Simulation summary

| formula | symmetry | method | result |
|---|---|---|---|
| AlGaNP | R3m | MN15-L | electronic DOS in a window of about ±0.2 eV centered on the Fermi energy 0.047 states/eV per atom |
| Nb4Si4TaTi | P4/m | PET-OMat-S (machine-learned potential) | Hill-averaged shear modulus GH 111.1 GPa; E_VRH 277.8 GPa; highest Γ-point phonon frequency of the simulation cell 458.0 1/cm; mixing energy relative to TiNb2Si2 and TaNb2Si2 in the P4/mbm structure -2.588 meV atom⁻¹; Voigt-Reuss-Hill Poisson ratio ν_VRH 0.250; longitudinal wave speed cL in a polycrystal 6.686 km s⁻¹ |
| Ge4Pb3Sn5 | Cm | DFT-LDA | electronic DOS in a window of about ±0.4 eV centered on the Fermi energy 0.150 states/eV per atom |
| CrFe3V4 | C2 | GGA-PBEsol | electronic DOS in a window of about ±0.4 eV centered on the Fermi energy 1.113 states/eV per atom; Hill-averaged shear modulus GH 104.9 GPa; E_VRH 276.0 GPa; highest Γ-point phonon frequency of the simulation cell 337.5 1/cm; Voigt-Reuss-Hill Poisson ratio ν_VRH 0.316; longitudinal wave speed cL in a polycrystal 7.127 km s⁻¹ |